Simulation summary

DyPtAs (P63/mmc) was studied in r2SCAN meta-GGA, where its abs. cross section per particle volume (small sphere in water, 400–700 nm) equals 15 μm²/μm³ and its abs. cross section per particle volume (small sphere in water, 700–1350 nm) equals 5.8 μm²/μm³.
CaMg7 intermetallic (P-6m2, No. 187) was studied in r2SCAN meta-GGA, where its abs. cross section per particle volume (small sphere in water, 400–700 nm) equals 11 μm²/μm³ and its abs. cross section per particle volume (small sphere in water, 700–1350 nm) equals 1.3 μm²/μm³.
Ag2Au8In intermetallic (C2/m, No. 12) was studied in r2SCAN meta-GGA, where its abs. cross section per particle volume (small sphere in water, 400–700 nm) equals 30 μm²/μm³ and its abs. cross section per particle volume (small sphere in water, 700–1350 nm) equals 1.8 μm²/μm³.
Mg3NiRu2Sn3 intermetallic (P-62m, No. 189) was studied in r2SCAN meta-GGA, where its abs. cross section per particle volume (small sphere in water, 400–700 nm) equals 15 μm²/μm³ and its abs. cross section per particle volume (small sphere in water, 700–1350 nm) equals 6.7 μm²/μm³.
the titanium platinum germanide Ti2Pt8Ge (Immm, No. 71) was studied in r2SCAN meta-GGA, where its abs. cross section per particle volume (small sphere in water, 400–700 nm) equals 8.3 μm²/μm³ and its abs. cross section per particle volume (small sphere in water, 700–1350 nm) equals 2.8 μm²/μm³.
BaAg2Au intermetallic (R3m, No. 160) was studied in r2SCAN meta-GGA, where its abs. cross section per particle volume (small sphere in water, 400–700 nm) equals 30 μm²/μm³ and its abs. cross section per particle volume (small sphere in water, 700–1350 nm) equals 5.9 μm²/μm³.
Within r2SCAN meta-GGA, Rh4GeSi3 (Pm) is found to have an abs. cross section per particle volume (small sphere in water, 400–700 nm) of 7.9 μm²/μm³ and an abs. cross section per particle volume (small sphere in water, 700–1350 nm) of 4.4 μm²/μm³.
Within r2SCAN meta-GGA, the niobium vanadium boride NbV2B (Cmcm, No. 63) is found to have an abs. cross section per particle volume (small sphere in water, 400–700 nm) of 10 μm²/μm³ and an abs. cross section per particle volume (small sphere in water, 700–1350 nm) of 4.3 μm²/μm³.
Within r2SCAN+rVV10, GeAs (R3m, No. 160) is found to have an abs. cross section per particle volume (small sphere in water, 400–700 nm) of 2.9 μm²/μm³ and an abs. cross section per particle volume (small sphere in water, 700–1350 nm) of 0.23 μm²/μm³.
Within r2SCAN meta-GGA, TiVAl intermetallic (P63/mmc, No. 194) is found to have an abs. cross section per particle volume (small sphere in water, 400–700 nm) of 12 μm²/μm³ and an abs. cross section per particle volume (small sphere in water, 700–1350 nm) of 3.0 μm²/μm³.
Within r2SCAN meta-GGA, Co2HfGa (P4/mmm) is found to have an abs. cross section per particle volume (small sphere in water, 400–700 nm) of 8.9 μm²/μm³ and an abs. cross section per particle volume (small sphere in water, 700–1350 nm) of 5.1 μm²/μm³.
Within r2SCAN+rVV10, Rb3Y2HfS6 (C2/m) is found to have an abs. cross section per particle volume (small sphere in water, 400–700 nm) of 2.2 μm²/μm³ and an abs. cross section per particle volume (small sphere in water, 700–1350 nm) of 5.3 μm²/μm³.